Simulation summary

* Bi1 Ge1 Sb1 Te4 (I$\bar{4}$m2): PBE ΔH$_f$ -0.03 eV atom⁻¹